r2SCAN meta-GGA gives a Ga atom (bonded to 4 O; 2.98 Å from the defect) at an O vacancy holding two H (charge 0; as two H on metals; the missing O was bonded to 3 Ga; nearest metals Ga at 1.6 Å, Ga at 2.1 Å, Ga at 2.4 Å, In at 3.3 Å and Ga at 3.4 Å) in amorphous In-Ga-O with In:Ga = 1:1 (remark: such values missed their lab check; a learned potential made the glass; includes a lasting rearrangement of the glass; the sign means little, as η is near 1) a ⁷¹Ga C_Q of -16.0 MHz and a quadrupolar asymmetry of 1.
r2SCAN meta-GGA predicts that a Ga atom (bonded to 5 O; 2.70 Å from the defect) at an O vacancy holding two H (charge 0; as two H on metals; the missing O was bonded to 3 Ga; nearest metals Ga at 1.9 Å, Ga at 2.3 Å, Ga at 2.4 Å, Ga at 2.9 Å and Ga at 3.0 Å) in amorphous In-Ga oxide (In:Ga = 1:2) (remark: such values missed their lab check; a learned potential made the glass; the sign means little, as η is near 1) has a ⁷¹Ga C_Q of -12.2 MHz and a quadrupolar asymmetry of 0.92.
LAK on r²SCAN geometries gives a Ga atom (bonded to 5 O; to 4 O without the defect; 3.34 Å from the defect) at an O vacancy (charge 0; the missing O was bonded to 2 Ga and 1 Zn; nearest metals Zn at 1.5 Å, Ga at 1.6 Å, Ga at 1.8 Å, Ga at 3.1 Å and Ga at 3.3 Å) in amorphous Ga-Zn-O with Ga:Zn = 2:1 (remark: such values missed their lab check; a learned potential made the glass) a ⁷¹Ga C_Q of -13.9 MHz.
r2SCAN meta-GGA gives a Ga atom (bonded to 4 O; 3.19 Å from the defect) at interstitial H (charge -1; as a hydroxyl; nearest metals Ga at 2.4 Å, In at 2.7 Å, In at 2.8 Å, Ga at 2.8 Å and In at 3.0 Å) in amorphous In-Ga-O with In:Ga = 2:1 (remark: such values missed their lab check; a learned potential made the glass; it may ionize in a larger cell; metals trap two of the electrons, and in HSE06 such forms are almost never as stable as charge +1) a ⁷¹Ga C_Q of -21.3 MHz and a quadrupolar asymmetry of 0.66.
r2SCAN meta-GGA predicts that a Ga atom (bonded to 4 O at 1.80 to 1.93 Å) in a-In–Ga–Zn–O with cation ratio In:Ga:Zn = 1:3:6 (defect-free, quenched sample 6) (remark: such values missed their lab check; a learned potential made the glass) has a ⁷¹Ga C_Q of -21.2 MHz and a quadrupolar asymmetry of 0.56.
r2SCAN meta-GGA gives a Ga atom (bonded to 5 O at 1.87 to 1.99 Å) in am-Ga2O3 (defect-free, quenched sample 5) (remark: such values missed their lab check; a learned potential made the glass) a ⁷¹Ga C_Q of -7.8 MHz and a quadrupolar asymmetry of 0.24.
r2SCAN meta-GGA gives a Ga atom (bonded to 5 O; 3.85 Å from the defect) at interstitial H (charge -1; as H on metal; nearest metals Ga at 1.6 Å, Zn at 2.1 Å, In at 2.8 Å, Zn at 3.0 Å and Zn at 3.2 Å) in a-In–Ga–Zn–O with cation ratio In:Ga:Zn = 1:2:1 (remark: such values missed their lab check; a learned potential made the glass; usually not the lowest form at this charge) a ⁷¹Ga C_Q of -23.2 MHz and a quadrupolar asymmetry of 0.62.
r2SCAN meta-GGA predicts that a Ga atom (bonded to 5 O; 3.02 Å from the defect) at an O vacancy with one H 4.1 Å away (charge -1; as H on metal; the missing O was bonded to 3 In and 1 Ga; the metals nearest to the vacant site are In at 1.6 Å, In at 1.7 Å, In at 2.5 Å, In at 3.3 Å and In at 3.4 Å) in amorphous In-Ga-Zn oxide (In:Ga:Zn = 4:1:1) (remark: such values missed their lab check; a learned potential made the glass; it may ionize in a larger cell; metals trap two of the electrons, and in HSE06 such forms are almost never as stable as charge +1; the sign means little, as η is near 1) has a ⁷¹Ga C_Q of 5.8 MHz and a quadrupolar asymmetry of 0.93.
r2SCAN meta-GGA gives a Ga atom (bonded to 4 O at 1.81 to 1.88 Å) (the 3rd highest in coupling of 3 such) in amorphous Ga-Zn-O with Ga:Zn = 5:1 (defect-free, quenched sample 5) (remark: such values missed their lab check; a learned potential made the glass) a ⁷¹Ga C_Q of 16.0 MHz and a quadrupolar asymmetry of 0.60.
LAK on r²SCAN geometries gives a Ga atom (bonded to 4 O; to 5 O without the defect; 2.59 Å from the defect) at an O vacancy with one H 4.1 Å away (charge +1; as H on metal; the missing O was bonded to 3 Ga; the metals nearest to the vacant site are Ga at 2.2 Å, Ga at 2.6 Å, Ga at 2.9 Å, Ga at 3.1 Å and Ga at 3.1 Å) in amorphous In-Ga oxide (In:Ga = 1:5) (remark: such values missed their lab check; a learned potential made the glass) a ⁷¹Ga C_Q of 18.4 MHz.
HSE06 on r²SCAN geometries gives a Ga atom (bonded to 4 O; 3.69 Å from the defect) at an O vacancy holding one H (charge +1; as H on metal; the missing O was bonded to 2 Ga and 1 Zn; nearest metals Ga at 1.7 Å, Ga at 1.7 Å, Zn at 2.6 Å, Ga at 3.5 Å and Zn at 3.5 Å) in a-In–Ga–Zn–O with cation ratio In:Ga:Zn = 2:3:1 (remark: such values missed their lab check; a learned potential made the glass; includes a lasting rearrangement of the glass) a ⁷¹Ga C_Q of 11.0 MHz.
HSE06 on r²SCAN geometries predicts that a Ga atom (neighbours O at 1.80, 1.85 and 1.87 Å; H at 1.57 Å; nearest metal Zn at 3.00 Å; 1.57 Å from the defect) at an O vacancy holding two H (charge 0; as two H on metals; the missing O was bonded to 2 Ga and 1 Zn; nearest metals Ga at 1.7 Å, Ga at 2.0 Å, Zn at 2.4 Å, Zn at 3.0 Å and Zn at 3.3 Å) in amorphous Ga-Zn oxide (Ga:Zn = 1:1) (remark: such values missed their lab check; a learned potential made the glass) has a ⁷¹Ga C_Q of -9.2 MHz and a quadrupolar asymmetry of 0.49.